Calculated properties

crystal & space group & system & functional & remark & volume [Å³ per atom] \\
\hline
Al4IrNi2Ru & Pmm2 & +0.75% biaxial strain in the (001) plane & GGA-PBEsol & - & 12.7 \\
Cd2Cu4S2Se6SiSn & Cm & +1% uniaxial strain along [001] & SevenNet-l3i5 (machine-learned potential) & - & 23.4 \\
LiRbSe & P4/nmm & +1.2% uniaxial strain along [100] & rev-vdW-DF2 & - & 27.0 \\
antifluorite magnesium germanide & - & +1% uniaxial strain along [001] & HSE06 hybrid DFT & - & 21.7 \\
Pb4GeSi7 & P3m1 & - & r2SCAN meta-GGA & doubtful: the cell's symmetry or starting geometry may have kept it from a lower structure & 26.3 \\
Hf2RuTi & P4/mmm & - & MACE-MPA-0 (machine-learned potential) & - & 18.4 \\
Pb3SnTe4 & C2/m & -0.5% biaxial strain in the (001) plane & GFN1-xTB (tight binding) & - & 28.7 \\
Ga3Ir4Zn & P4/mmm & - & DFT-LDA & - & 13.4 \\